DFT results

When Re substituting for Cu in TiCu2Al in Fm-3m (12.5% Re) is calculated with LDA, the near-Fermi-level density of states (DOS, window half-width ≈ 0.4 eV) is 0.504 states/eV per atom. When a neutral vacancy on the palladium sublattice (V_Pd) in hexagonal Mg₂Zr₃Pd₃ in P6₃/mcm, no. 193 (32-atom cell) is calculated with SG4, the near-Fermi-level density of states (DOS, window half-width ≈ 0.4 eV) is 0.847 states/eV per atom. When a neutral lanthanum interstitial (Laᵢ) in cubic La₄Ge₃ in I4̄3d, no. 220 (28-atom cell) is calculated with HISS+SOC (remark: doubtful), the near-Fermi-level density of states (DOS, window half-width ≈ 0.4 eV) is 0.431 states/eV per atom. We ran GGA-PBEsol on copper at the cobalt position (Cu_Co) (site 3 of 5) in rhombohedral Co₅Pt₂Ni in R3m, no. 160 (5% Cu) and found that its near-Fermi-level density of states (DOS, window half-width ≈ 0.4 eV) is 1.175 states/eV per atom, its spin polarisation near the Fermi level is -60.27 %, its net spin magnetic moment per cell is 37.02 μ_B and its maximum spin magnetic moment on a single atom is 1.826 μ_B. We ran LDA on InAlS2 in I4/mcm and found that its near-Fermi-level density of states (DOS, window half-width ≈ 0.4 eV) is 0.107 states/eV per atom. When a neutral La-on-Ir antisite in SrLaIr in P3m1 (27-atom cell) is calculated with GAM, the near-Fermi-level density of states (DOS, window half-width ≈ 0.4 eV) is 0.895 states/eV per atom. When tetragonal BaCu₆As₂ in P4/mmm, no. 123 is calculated with rev-vdW-DF2, the near-Fermi-level density of states (DOS, window half-width ≈ 0.4 eV) is 0.301 states/eV per atom. When bismuth at the tin position (Bi_Sn) (site 1 of 2) in tetragonal Pd₁₂CuSn₃ in P4/mmm, no. 123 (1 in 6) is calculated with r²SCAN, the near-Fermi-level density of states (DOS, window half-width ≈ 0.4 eV) is 0.635 states/eV per atom. We ran optPBE-vdW on tetragonal EuNiGe₃ in I4mm, no. 107 and found that its near-Fermi-level density of states (DOS, window half-width ≈ 0.4 eV) is 1.101 states/eV per atom, its spin polarisation near the Fermi level is 71.84 % and its maximum spin magnetic moment on a single atom is 6.492 μ_B. When Li substituting for Ga in Ti6Ga2As in P-62m (25% Li) is calculated with WC, the near-Fermi-level density of states (DOS, window half-width ≈ 0.4 eV) is 1.069 states/eV per atom. We ran MS-B86bl on the neutral oxygen interstitial (Oᵢ) in tetragonal SrScPd₂Al in I4̄m2, no. 119 (25-atom cell) and found that its near-Fermi-level density of states (DOS, window half-width ≈ 0.4 eV) is 0.590 states/eV per atom. We ran r²SCAN on a neutral indium antisite on the selenium site (In_Se) (3-fold site) in tetragonal In₅Se₈ in I4̄m2, no. 119 (26-atom cell) and found that its near-Fermi-level density of states (DOS, window half-width ≈ 0.4 eV) is 0.176 states/eV per atom. When Magnéli phase Ti6O11 in P-1 is calculated with r²SCAN, the near-Fermi-level density of states (DOS, window half-width ≈ 0.4 eV) is 0.425 states/eV per atom, the spin polarisation near the Fermi level is 52.87 % and the maximum spin magnetic moment on a single atom is 0.388 μ_B. We ran GGA-PBEsol on Hf5ZrRu6 in Cmmm and found that its near-Fermi-level density of states (DOS, window half-width ≈ 0.4 eV) is 0.299 states/eV per atom, its G_H is 100.5 GPa, its E_VRH is 260.1 GPa, its VRH Poisson's ratio is 0.294, its aggregate compressional wave velocity V_P is 5.097 km s⁻¹ and its speed of sound (shear waves, polycrystal) is 2.751 km s⁻¹. When a neutral vacancy on the molybdenum sublattice (V_Mo) (next to 8 Mo) in tetragonal NbMo₃ in P4/mmm, no. 123 (32-atom cell) is calculated with r2SCAN+SOC, the near-Fermi-level density of states (DOS, window half-width ≈ 0.4 eV) is 0.653 states/eV per atom. When mercury at the aluminum position (Hg_Al) in tetragonal MgZnGaAl₂ in I4mm, no. 107 (1 in 10) is calculated with N12, the near-Fermi-level density of states (DOS, window half-width ≈ 0.4 eV) is 0.244 states/eV per atom. When Rh3NiZn4 in P4/mmm is calculated with HSE06, the near-Fermi-level density of states (DOS, window half-width ≈ 0.4 eV) is 0.333 states/eV per atom, the G_H is 79.58 GPa, the E_VRH is 207.3 GPa, the stiffness matrix element C11 is 242.4 GPa, the stiffness matrix element C12 is 141.4 GPa and the stiffness matrix element C13 is 139.5 GPa. We ran rMS-RPBEl on carbon at the nitrogen position (C_N) in rhombohedral Hf₂InN in R3̄m, no. 166 (1 in 7) and found that its near-Fermi-level density of states (DOS, window half-width ≈ 0.4 eV) is 0.360 states/eV per atom. We ran HSE06 on a neutral B interstitial in Zr in Fm-3m (27-atom cell) and found that its near-Fermi-level density of states (DOS, window half-width ≈ 0.4 eV) is 1.075 states/eV per atom. When orthorhombic Ru₃Co₂Rh₃ in Pmm2, no. 25 is calculated with BEEF-vdW, the near-Fermi-level density of states (DOS, window half-width ≈ 0.4 eV) is 1.319 states/eV per atom, the spin polarisation near the Fermi level is 2.25 % and the maximum spin magnetic moment on a single atom is 1.470 μ_B. When Mg9Zr3Zn2Cu22 in P31m (middle pair) is calculated with HISS, the near-Fermi-level density of states (DOS, window half-width ≈ 0.4 eV) is 0.312 states/eV per atom. We ran GGA-PBEsol on a neutral vacancy on the antimony sublattice (V_Sb) in cubic AuInSb in F4̄3m, no. 216 (48-atom cell) and found that its near-Fermi-level density of states (DOS, window half-width ≈ 0.4 eV) is 0.484 states/eV per atom. We ran r²SCAN on a neutral gallium antisite on the palladium site (Ga_Pd) in tetragonal LaPdGaN in P4/nmm, no. 129 (32-atom cell) and found that its near-Fermi-level density of states (DOS, window half-width ≈ 0.4 eV) is 0.317 states/eV per atom. When tetragonal Au₄Cu in I4/mmm, no. 139 is calculated with r2SCAN+SOC (remark: doubtful: the k-mesh, or the interpolation on it, may be too coarse), the near-Fermi-level density of states (DOS, window half-width ≈ 0.4 eV) is 0.259 states/eV per atom.